Calculated properties

Calculations on the thallium protactinium selenide Tl8PaSe6 in #148 with r²SCAN+rVV10 yield a local magnetic moment on Pa of 0.96 Bohr magnetons.
Calculations on Am2Ge2O7 in #227 with DFT-r2SCAN yield a local magnetic moment on Am of 5.24 Bohr magnetons.